DFT results

Ba2Br5 [Ibam] / r²SCAN+SOC / density of states within about 0.4 eV of the Fermi level 0.216 states/eV per atom
BaScCu2Ge2 (barium scandium copper germanide) [P-3m1] / OFR2 (remark: doubtful: it includes the strain energy of another functional's geometry) / formation energy -0.59 eV per atom
ScZr3 [P4/mmm], on the lattice of YZr3 / GGA-PBEsol / density of states within about 0.2 eV of the Fermi level 1.556 states/eV per atom / mean Fermi velocity 2.255 10⁵ m/s / Drude plasma energy (mean over directions) 3.571 eV / Drude plasma energy (in the basal plane) 3.661 eV / Drude plasma energy (along c) 3.382 eV / resistivity times mean free path, ρλ (mean over directions) 11.69 10⁻¹⁶ Ω m²
TaMo2N3 [Amm2] / HSE06 / volume 10.1 Å³ per atom